First-principles data

Cd2Mn3O8 (space group C2/m) was studied in r2SCAN+U, where its G equals 57 GPa and its E equals 153 GPa.

Within DFT-r2SCAN, CuCoCr3Te6 (space group P312) is found to have a ρ of 6.88 g/cm³, a decomposition energy ΔEd (compound minus competing phases) of 106 meV atom⁻¹, a cohesive energy (E_coh) of 3.24 eV/atom and a D(EF) of 0.38 per eV per atom.